Task: estimate the PBEsol on rescaled r2SCAN geometries result for a freestanding 0.75-nm-thick (110)-oriented thin film of CoSi2 (Fm-3m, No. 225) (4 atomic layers, with 5 O atoms/nm² adsorbed in an ordered layer on the top face, 300 K, current along [1-10]) (remark: not checked against measurements).
Answer: ballistic conductance per unit width at E − EF = -0.2 eV 6.84 G₀/nm, ballistic conductance per unit width at E − EF = -0.1 eV 6.34 G₀/nm, ballistic conductance per unit width at E − EF = +0.1 eV 6.36 G₀/nm and ballistic conductance per unit width at E − EF = +0.2 eV 6.53 G₀/nm

Task: estimate the RPBE on rescaled r2SCAN geometries result for a freestanding 1.7-nm-thick (001)-oriented thin film of TiSi2 (Fddd, No. 70) (with a the shortest axis and c the longest, 8 atomic layers, 300 K, current along [100]) (remark: not checked against measurements).
Answer: ballistic conductance per unit width at E − EF = -0.2 eV 11.5 G₀/nm, ballistic conductance per unit width at E − EF = -0.1 eV 11.4 G₀/nm, ballistic conductance per unit width at E − EF = +0.1 eV 12.9 G₀/nm and ballistic conductance per unit width at E − EF = +0.2 eV 14.3 G₀/nm

Task: estimate the PBEsol on rescaled r2SCAN geometries result for a freestanding 1.06-nm-thick (110)-oriented thin film of IrAl (Pm-3m, No. 221) (5 atomic layers, with 7.9 Cl atoms/nm² adsorbed in an ordered layer on the top face, 300 K, current along [1-10]) (remark: not checked against measurements; the adsorbed atoms are so close that they probably repel and overlap).
Answer: ballistic conductance per unit width at E − EF = -0.2 eV 5.09 G₀/nm, ballistic conductance per unit width at E − EF = -0.1 eV 5.13 G₀/nm, ballistic conductance per unit width at E − EF = +0.1 eV 4.38 G₀/nm and ballistic conductance per unit width at E − EF = +0.2 eV 3.88 G₀/nm

Task: estimate the PBEsol + non-self-consistent spin-orbit coupling on rescaled r2SCAN geometries result for a freestanding 0.76-nm-thick (100)-oriented thin film of Rh (Fm-3m, No. 225) (4 atomic layers, 300 K, current along [001]) (remark: not checked against measurements; functionals differ widely on its moments).
Answer: ballistic conductance per unit width G/W 22.6 G₀/nm, ballistic conductance normalised to cross-sectional area 2.32 ×10¹⁵ S/m², ballistic conductance per unit area normalised by its bulk value 0.989 and conductivity relative to bulk at the same constant relaxation time 0.611

Task: estimate the r2SCAN on rescaled PBEsol geometries result for a free-standing 0.23 nm thick (111) film of Pt (Fm-3m) (1 atomic layer, 300 K, current along [1-21]) (remark: not checked against measurements).
Answer: ballistic conductance per unit width G/W 7.57 G₀/nm, ballistic conductance normalised to cross-sectional area 2.58 ×10¹⁵ S/m², ballistic conductance per unit area normalised by its bulk value 1.25 and conductivity relative to bulk at the same constant relaxation time 1.93

Task: estimate the DFT (r2SCAN) result for a freestanding 0.23-nm-thick (112)-oriented thin film of Al3Ti (I4/mmm, No. 139) (D022 structure, 1 atomic layer, 300 K, current along [11-1]) (remark: not checked against measurements; magnetic here, unlike the bulk, perhaps spuriously).
Answer: ballistic conductance per unit width at E − EF = -0.2 eV 2.56 G₀/nm, ballistic conductance per unit width at E − EF = -0.1 eV 2.66 G₀/nm, ballistic conductance per unit width at E − EF = +0.1 eV 2.67 G₀/nm and ballistic conductance per unit width at E − EF = +0.2 eV 2.43 G₀/nm

Task: estimate the RPBE on rescaled r2SCAN geometries result for a free-standing 1.73 nm thick (100) film of Mo (Im-3m) (11 atomic layers, 300 K, current along [001]) (remark: not checked against measurements).
Answer: ballistic conductance per unit width G/W 19.8 G₀/nm, ballistic conductance normalised to cross-sectional area 0.878 ×10¹⁵ S/m², ballistic conductance per unit area normalised by its bulk value 0.705 and conductivity relative to bulk at the same constant relaxation time 0.416

Q: What does RPBE on rescaled r2SCAN geometries give for a freestanding 0.59-nm-thick (001)-oriented thin film of NbAs (I41md, No. 109) (4 atomic layers, unlike faces with the top one Nb-terminated, with 8.3 H atoms/nm² adsorbed in an ordered layer on the top face, 300 K, current along the less conductive in-plane <100> axis) (remark: not checked against measurements; functionals differ widely on its moments)?
A: The ballistic conductance per unit width at E − EF = -0.2 eV is 3.25 G₀/nm, the ballistic conductance per unit width at E − EF = -0.1 eV is 3.05 G₀/nm, the ballistic conductance per unit width at E − EF = +0.1 eV is 2.15 G₀/nm and the ballistic conductance per unit width at E − EF = +0.2 eV is 2.32 G₀/nm.

Q: What does RPBE on rescaled r2SCAN geometries give for a freestanding 0.84-nm-thick (10-10)-oriented thin film of MoP (P-6m2, No. 187) (6 atomic layers, unlike faces with the top one P-terminated, with 9.7 Cl atoms/nm² adsorbed in an ordered layer on the top face, 300 K, current along [0001]) (remark: not checked against measurements; the adsorbed atoms are so close that they probably repel and overlap)?
A: The ballistic conductance per unit width at E − EF = -0.2 eV is 7.21 G₀/nm, the ballistic conductance per unit width at E − EF = -0.1 eV is 8.05 G₀/nm, the ballistic conductance per unit width at E − EF = +0.1 eV is 7.00 G₀/nm and the ballistic conductance per unit width at E − EF = +0.2 eV is 5.79 G₀/nm.

Task: estimate the RPBE on rescaled r2SCAN geometries result for a freestanding 0.37-nm-thick (101)-oriented thin film of Mo2N (I41/amd, No. 141) (6 atomic layers, both faces Mo-terminated and cut 0.94 Å above the next Mo/N layer, 300 K, current along [1-1-1]) (remark: not checked against measurements).
Answer: ballistic conductance per unit width at E − EF = -0.2 eV 4.88 G₀/nm, ballistic conductance per unit width at E − EF = -0.1 eV 4.90 G₀/nm, ballistic conductance per unit width at E − EF = +0.1 eV 4.35 G₀/nm and ballistic conductance per unit width at E − EF = +0.2 eV 4.07 G₀/nm

Task: estimate the PBEsol on rescaled r2SCAN geometries result for a freestanding 0.77-nm-thick (111)-oriented thin film of RhAl (Pm-3m, No. 221) (9 atomic layers, both faces Al-terminated, 300 K, current along [10-1]) (remark: not checked against measurements).
Answer: ballistic conductance per unit width G/W 5.69 G₀/nm, ballistic conductance normalised to cross-sectional area 0.571 ×10¹⁵ S/m², ballistic conductance per unit area normalised by its bulk value 1.35 and conductivity relative to bulk at the same constant relaxation time 1.24

Q: What does RPBE on rescaled r2SCAN geometries give for a freestanding 0.23-nm-thick (100)-oriented thin film of ZrN (Fm-3m, No. 225) (1 atomic layer, 300 K, current along [001]) (remark: not checked against measurements; a slightly lower magnetic state may exist)?
A: The ballistic conductance per unit width G/W is 4.42 G₀/nm, the ballistic conductance normalised to cross-sectional area is 1.49 ×10¹⁵ S/m², the ballistic conductance per unit area normalised by its bulk value is 1.44 and the conductivity relative to bulk at the same constant relaxation time is 0.753.

Task: estimate the RPBE on rescaled r2SCAN geometries result for a freestanding 1.21-nm-thick (110)-oriented thin film of NiAl (Pm-3m, No. 221) (6 atomic layers, with 8.6 F atoms/nm² adsorbed in an ordered layer on the top face, 300 K, current along [1-10]) (remark: not checked against measurements).
Answer: ballistic conductance per unit width at E − EF = -0.2 eV 12.7 G₀/nm, ballistic conductance per unit width at E − EF = -0.1 eV 13.8 G₀/nm, ballistic conductance per unit width at E − EF = +0.1 eV 12.7 G₀/nm and ballistic conductance per unit width at E − EF = +0.2 eV 11.6 G₀/nm

Task: estimate the RPBE on rescaled r2SCAN geometries result for a free-standing 1.12 nm thick (111) film of RuAl (Pm-3m) (13 atomic layers, both faces Al-terminated, with 6.5 H atoms/nm² adsorbed in an ordered layer on the top face, 300 K, current along [1-21]) (remark: not checked against measurements).
Answer: ballistic conductance per unit width at E − EF = -0.2 eV 12.2 G₀/nm, ballistic conductance per unit width at E − EF = -0.1 eV 11.9 G₀/nm, ballistic conductance per unit width at E − EF = +0.1 eV 10.2 G₀/nm and ballistic conductance per unit width at E − EF = +0.2 eV 9.16 G₀/nm

Q: What does DFT (r2SCAN) give for a free-standing 1.9 nm thick (100) film of RuSi (Pm-3m) (13 atomic layers, both faces Si-terminated, 300 K, current along [010]) (remark: not checked against measurements)?
A: The ballistic conductance per unit width G/W is 15.7 G₀/nm, the ballistic conductance normalised to cross-sectional area is 0.643 ×10¹⁵ S/m², the ballistic conductance per unit area normalised by its bulk value is 1.48 and the conductivity relative to bulk at the same constant relaxation time is 0.766.

Q: What does DFT (r2SCAN) give for a free-standing 1.75 nm thick (100) film of W (Im-3m) (11 atomic layers, 300 K, current along [001]) (remark: not checked against measurements)?
A: The ballistic conductance per unit width at E − EF = -0.2 eV is 17.3 G₀/nm, the ballistic conductance per unit width at E − EF = -0.1 eV is 15.3 G₀/nm, the ballistic conductance per unit width at E − EF = +0.1 eV is 16.5 G₀/nm and the ballistic conductance per unit width at E − EF = +0.2 eV is 16.1 G₀/nm.

Q: What does PBEsol + non-self-consistent spin-orbit coupling on rescaled r2SCAN geometries give for a freestanding 0.67-nm-thick (111)-oriented thin film of Ta (Im-3m, No. 229) (7 atomic layers, 300 K, current along [10-1]) (remark: not checked against measurements; functionals differ widely on its moments)?
A: The ballistic conductance per unit width G/W is 5.60 G₀/nm, the ballistic conductance normalised to cross-sectional area is 0.654 ×10¹⁵ S/m², the ballistic conductance per unit area normalised by its bulk value is 0.363 and the conductivity relative to bulk at the same constant relaxation time is 0.161.

Q: What does PBEsol on rescaled r2SCAN geometries give for a free-standing 0.61 nm thick (111) film of TiN (Fm-3m) (5 atomic layers, both faces Ti-terminated, 300 K, current along [1-21]) (remark: not checked against measurements)?
A: The ballistic conductance per unit width G/W is 5.69 G₀/nm, the ballistic conductance normalised to cross-sectional area is 0.726 ×10¹⁵ S/m², the ballistic conductance per unit area normalised by its bulk value is 0.560, the conductivity relative to bulk at the same constant relaxation time is 0.219 and the majority-spin fraction of the ballistic conductance is 29 %.

Task: estimate the PBEsol on rescaled r2SCAN geometries result for a freestanding 2.36-nm-thick (111)-oriented thin film of Al3Sc (Pm-3m, No. 221) (10 atomic layers, 300 K, current along [1-21]) (remark: not checked against measurements).
Answer: ballistic conductance per unit width at E − EF = -0.2 eV 12.7 G₀/nm, ballistic conductance per unit width at E − EF = -0.1 eV 12.0 G₀/nm, ballistic conductance per unit width at E − EF = +0.1 eV 10.8 G₀/nm and ballistic conductance per unit width at E − EF = +0.2 eV 10.6 G₀/nm

Task: estimate the PBEsol + non-self-consistent spin-orbit coupling on rescaled r2SCAN geometries result for a free-standing 0.9 nm thick (010) film of PtSi (Pnma) (5 atomic layers, 300 K, current along [001]) (remark: not checked against measurements).
Answer: ballistic conductance per unit width G/W 2.97 G₀/nm, ballistic conductance normalised to cross-sectional area 0.256 ×10¹⁵ S/m², ballistic conductance per unit area normalised by its bulk value 0.657 and conductivity relative to bulk at the same constant relaxation time 0.326

Task: estimate the RPBE on rescaled r2SCAN geometries result for a freestanding 1.09-nm-thick (110)-oriented thin film of Ir (Fm-3m, No. 225) (8 atomic layers, with 9.5 N atoms/nm² adsorbed in an ordered layer on the top face, 300 K, current along [1-10]) (remark: not checked against measurements).
Answer: ballistic conductance per unit width at E − EF = -0.2 eV 20.4 G₀/nm, ballistic conductance per unit width at E − EF = -0.1 eV 19.6 G₀/nm, ballistic conductance per unit width at E − EF = +0.1 eV 19.9 G₀/nm and ballistic conductance per unit width at E − EF = +0.2 eV 19.0 G₀/nm

Task: estimate the RPBE on rescaled PBEsol geometries result for a free-standing 1.84 nm thick (100) film of CoAl (Pm-3m) (13 atomic layers, both faces Al-terminated, 300 K, current along [010]) (remark: not checked against measurements).
Answer: ballistic conductance per unit width at E − EF = -0.2 eV 12.6 G₀/nm, ballistic conductance per unit width at E − EF = -0.1 eV 12.3 G₀/nm, ballistic conductance per unit width at E − EF = +0.1 eV 14.5 G₀/nm and ballistic conductance per unit width at E − EF = +0.2 eV 18.3 G₀/nm

Task: estimate the RPBE on rescaled r2SCAN geometries result for a freestanding 4.05-nm-thick (111)-oriented thin film of Au (Fm-3m, No. 225) (17 atomic layers, 300 K, current along [10-1]) (remark: not checked against measurements).
Answer: ballistic conductance per unit width at E − EF = -0.2 eV 44.7 G₀/nm, ballistic conductance per unit width at E − EF = -0.1 eV 45.1 G₀/nm, ballistic conductance per unit width at E − EF = +0.1 eV 46.2 G₀/nm and ballistic conductance per unit width at E − EF = +0.2 eV 46.6 G₀/nm

Q: What does PBEsol + non-self-consistent spin-orbit coupling on rescaled r2SCAN geometries give for a freestanding 1.21-nm-thick (100)-oriented thin film of TaAs (I41md, No. 109) (7 atomic layers, 300 K, current along [010]) (remark: not checked against measurements; functionals differ widely on its moments)?
A: The ballistic conductance per unit width at E − EF = -0.2 eV is 3.04 G₀/nm, the ballistic conductance per unit width at E − EF = -0.1 eV is 3.02 G₀/nm, the ballistic conductance per unit width at E − EF = +0.1 eV is 2.12 G₀/nm and the ballistic conductance per unit width at E − EF = +0.2 eV is 2.03 G₀/nm.